According to DFT-PBEsol, the monoclinic WMoC(0 0 1) surface (space group P2$_{1}$/c) (6.0 Å thin film) has a surface energy of 3.53 J/m². At the PET-OMAD-S (machine-learned potential) level, the orthorhombic MoB$_{4}$(1 1 0) surface (space group Immm) (7.6 Å thin film) shows a surface energy of 2.29 J/m². At the DFT-PBE level, the rhombohedral MgPbSSe(11$\bar{2}$0) surface (space group R3m) (8.1 Å thin film) shows a surface energy of 0.30 J/m². According to MACE-MPA-0 (machine-learned potential), the anti-ThCr2Si2-type Gd$_{2}$BiO$_{2}$(1 0 1) surface (7.4 Å thin film) has a surface energy of 0.76 J/m². According to DFT (r2SCAN), the orthorhombic CoNiSi$_{2}$(0 1 0) surface (space group Pmn2$_{1}$) (10.3 Å thin film) (remark: doubtful: it includes the strain energy of another functional's geometry) has a surface energy of 2.85 J/m². At the DFT-PBE level, the (001) surface of Rh (space group Fm-3m) (11.5 Å film) shows a surface energy of 2.36 J/m². According to PW91, the (110) surface of AlSb (space group F-43m) (11.0 Å film) (remark: doubtful: it includes the strain energy of another functional's geometry) has a surface energy of 0.56 J/m². According to PET-MAD-S 1.6 (machine-learned potential), the (010) surface of TaNbP2 (space group Imm2) (5.0 Å film) has a surface energy of 2.83 J/m². According to DFT-PBE, the trigonal InGaAlN$_{3}$(11$\bar{2}$0) surface (space group P3m1) (4.9 Å thin film) has a surface energy of 1.54 J/m². At the DFT-PBE level, the trigonal YSc$_{2}$N$_{3}$(10$\bar{1}$0) surface (space group P$\bar{3}$m1) (5.6 Å thin film) (remark: doubtful: it includes the strain energy of another functional's geometry) shows a surface energy of 3.01 J/m². At the MACE-MPA-0 (machine-learned potential) level, the orthorhombic ZrGeO$_{4}$(1 0 0) surface (space group Cmmm) (13.1 Å thin film) shows a surface energy of 0.66 J/m². According to MACE-MPA-0 (machine-learned potential), the (100) surface of BaAl4 (space group I4/mmm) (9.0 Å film) has a surface energy of 0.73 J/m². According to rev-vdW-DF2, the tetragonal ZnTi$_{4}$As$_{4}$Se(0 0 1) surface (space group I4/mmm) (5.1 Å thin film) (remark: doubtful: it includes the strain energy of another functional's geometry) has a surface energy of 0.71 J/m². According to DFT-PBE, the wurtzite AlN(11$\bar{2}$0) surface (space group P6$_{3}$mc) (6.3 Å thin film) has a surface energy of 2.18 J/m². At the DFT-PBE level, the rhombohedral ScTaC$_{2}$(11$\bar{2}$0) surface (space group R$\bar{3}$m) (7.9 Å thin film) (remark: doubtful: it includes the strain energy of another functional's geometry) shows a surface energy of 3.21 J/m². At the DFT-PBEsol level, the orthorhombic WOS(1 0 0) surface (space group Cmmm) (6.9 Å thin film) shows a surface energy of 0.86 J/m².